Simulation summary

## cesium cerium protactinium selenide (Cs3CePa3Se8) (R-3m, No. 166)
r2SCAN+rVV10 results
mean Bader basin volume (Cs): 38.5 Å³
mean Bader basin volume (Ce): 21.4 Å³
mean Bader basin volume (Pa): 22.5 Å³
mean Bader basin volume (Se): 37.9 Å³

## LaYGa intermetallic (Pnma, No. 62)
DFT (r2SCAN) results
site moments (La): 0.28 μB
site moments (Y): 0.16 μB
site moments (Ga): -0.08 μB

## CaMgPtSn intermetallic (Cmc21, No. 36)
DFT (r2SCAN) results
permittivity at 633 nm (ε1): 0.47
permittivity at 633 nm (ε2): 14

## lithium thallium dysprosium chloride (LiTlDyCl5) (C2/c, No. 15)
r2SCAN+rVV10 results
remark: 4f levels left out
energy above hull: 47 meV/atom
density: 4.06 g/cm³
formation energy with spin-orbit coupling: -2.151 eV/atom

## strontium lead oxide (Sr2Pb3O8) (C2/m, No. 12)
hybrid DFT (HSE06) results
calculated least direct gap: 2.64 eV
calculated band gap with spin-orbit coupling: 2.45 eV
calculated least direct gap with spin-orbit coupling: 2.65 eV

## NaAl2O2(PO4) (C2/c)
DFT (r2SCAN) results
energy above hull: 41 meV/atom
cohesive energy: 5.73 eV/atom
density: 2.93 g/cm³

## La5PtAg4 intermetallic (P4/mmm, No. 123)
DFT (r2SCAN) results
mean Bader charge (La): 1.36 e
mean Bader charge (Pt): -1.73 e
mean Bader charge (Ag): -1.27 e

## La6Ir3In intermetallic (P21/m, No. 11)
DFT (r2SCAN) results
volume: 30.9 Å³ per atom

## KO8S2Yb (P-1, No. 2)
DFT (r2SCAN) results
nearest neighbours (S–O): 1.47 Å
nearest neighbours (Yb–O): 2.22 Å
nearest neighbours (K–O): 2.61 Å

## AgBa2I2S2 (I4/mmm, No. 139)
r2SCAN+rVV10 results
plasma frequency: 2.46 eV
rms Fermi velocity: 8.16 ×10⁵ m/s
resistivity times mean free path: 66.5 ×10⁻¹⁶ Ω m²
lowest plasma frequency: 0.11 eV
highest plasma frequency: 3.02 eV
resistivity times mean free path along best axis: 44.4 ×10⁻¹⁶ Ω m²

## CdO6Te2Tl2 (C2/m, No. 12)
r2SCAN+rVV10 results
electron mass within layers: 0.47 m_e
electron density of states mass: 0.71 m_e
effective density of conduction states at 300 K: 1.5e+19 per cm³
distance to the next conduction band: 1.17 eV
hole mass: 1.4 m_e
hole mass within layers: 2.7 m_e

## Ni5ZnAl6 intermetallic (Cmmm, No. 65)
DFT (r2SCAN) results
mean Bader basin volume (Ni): 18.2 Å³
mean Bader basin volume (Zn): 16.6 Å³
mean Bader basin volume (Al): 6.4 Å³